Calculated properties

Q: What does PBEsol ΔSCF on r2SCAN+rVV10 geometries give for a surface Si atom (bonded to 3 O, and to C of the adsorbate; 1.2 Å below the adsorbate-free surface's top heavy atom) beside reacted InMe3 (split into C2H6In (on O) and CH3 (on Si)) on amorphous SiO2 with 4.1 Si-CH3 per nm² (coverage 0.69 per nm²) (remark: its lab check passed, but had no case like this; one small patch, and a learned potential made the glass; other products may be lower)?
A: The core-level Si 2p3/2 binding energy (from the vacuum level of the adsorbate-free surface, calibrated to one measured line) is 107.20 eV and the core-level Si 2p3/2 binding-energy shift (relative to the substrate's own line) is -0.63 eV.

Q: What does HSE06 ΔSCF on r2SCAN+rVV10 geometries give for a Si atom (in C3H9OSi; bonded to O and 2 C, and to O of the surface) of reacted SiMe3(OMe) (split into C3H9OSi (on Al and O) and CH3 (on Al)) on bare α-Al2O3(0001) (coverage 0.73 per nm²) (remark: its lab check passed, but had no case like this; other products may be lower)?
A: The core-level Si 2p3/2 binding energy (from the vacuum level of the adsorbate-free surface, calibrated to one measured line) is 107.27 eV.

Q: What does r2SCAN ΔSCF on r2SCAN+rVV10 geometries give for a Si atom (in C3H10NSi; bonded to N and 3 C) of reacted SiMe3(NHSiMe3) (split into C3H9Si (on O) and C3H10NSi (on Zr)) on bare monoclinic ZrO2(-111) (coverage 0.75 per nm²) (remark: its lab check passed, but had no case like this; other products may be lower)?
A: The core-level Si 2p3/2 binding energy (from the vacuum level of the adsorbate-free surface, calibrated to one measured line) is 105.25 eV.

Task: estimate the RPBE ΔSCF on r2SCAN+rVV10 geometries result for a surface Si atom (bonded to 2 Si and 4 Ti, and to C of the adsorbate; 0.1 Å above the adsorbate-free surface's top heavy atom) beside intact adsorbed pyrrole on clean C54 TiSi2(001) surface (adsorbed at an areal density of 0.64/nm²) (remark: its lab check passed, but had no case like this; the thin slab distorts; the surface is metastable, as it has a lower form).
Answer: core-level Si 2p3/2 binding energy (from the Fermi level, calibrated to one measured line) 99.35 eV and core-level Si 2p3/2 binding-energy shift (relative to the substrate's own line) 0.27 eV

Task: estimate the r2SCAN ΔSCF on r2SCAN+rVV10 geometries result for a Si atom (bonded to 2 H and 2 Cl) of intact adsorbed SiH2Cl2 on bare a-InGaZnO4 surface (adsorbed at an areal density of 0.86/nm²) (remark: its lab check passed, but had no case like this; one small patch, and a learned potential made the glass; at best metastable, as a reacted form is lower).
Answer: core-level Si 2p3/2 binding energy (from the vacuum level of the adsorbate-free surface, calibrated to one measured line) 108.95 eV

Q: What does RPBE ΔSCF on r2SCAN+rVV10 geometries give for a Si atom (in C5H16NSi2; bonded to N and 3 C) of reacted SiMe3(NHSiMe3) (split into C5H16NSi2 (on W) and CH3 (on W)) on pristine W(110) (adsorbed at an areal density of 0.88/nm²) (remark: its lab check passed, but had no case like this; other products may be lower)?
A: The core-level Si 2p3/2 binding energy (from the Fermi level, calibrated to one measured line) is 101.02 eV.

Q: What does r2SCAN ΔSCF on r2SCAN+rVV10 geometries give for a surface Si atom (bonded to Cl and 2 Si, and to F of the adsorbate; 2.0 Å below the adsorbate-free surface's top heavy atom; one of 2 alike) beside reacted XeF2 (split into Xe (with no bond to the surface) and 2 × F (on Si)) on Si(100)-(2×1) with the dangling bond of every dimer atom saturated by one Cl (adsorbed at an areal density of 0.85/nm²) (remark: its lab check passed, but had no case like this; other products may be lower)?
A: The core-level Si 2p3/2 binding energy (from the vacuum level of the adsorbate-free surface, calibrated to one measured line) is 106.95 eV, the core-level Si 2p3/2 binding-energy shift (relative to the substrate's own line) is 2.03 eV, the initial-state part of the Si 2p3/2 shift (relative to the substrate's own line) is 1.35 eV and the final-state (screening) part of the Si 2p3/2 shift (relative to the substrate's own line) is 0.68 eV.

Q: What does r2SCAN ΔSCF on r2SCAN+rVV10 geometries give for amorphous Si2N2O with 1.7 NH2, 3.4 OH and 3.4 NH per nm² (remark: its lab check passed, but had no case like this; one small patch, and a learned potential made the glass; the surface is metastable, as it has a lower form)?
A: The core-level Si 2p3/2 binding energy (interior line, about 5 Å deep, from the vacuum level, calibrated to one measured line) is 106.66 eV, the core-level N 1s binding energy (interior line, about 5 Å deep, from the vacuum level, calibrated to one measured line) is 402.20 eV and the core-level O 1s binding energy (interior line, about 5 Å deep, from the vacuum level, calibrated to one measured line) is 536.35 eV.